Simulation summary

## 4H-carborundum, Al incorporated on the Si sublattice, 4H polytype, charge 0, spin 1/2, on the hexagonal site of Si, about C1 symmetry, nucleus: C with 3 Si at 1.85 to 1.86 Å and 1 Al at 2.01 Å, with the most spin
DD-PBE0 on HSE06 geometries results
remark: the cell is far too small for this state; sensitive to the k-mesh; rough, as it's sensitive to the k-mesh
isotropic ¹³C hyperfine coupling a: 6.70 MHz
axial ¹³C hyperfine coupling b (A∥ = a + 2b): 10.0 MHz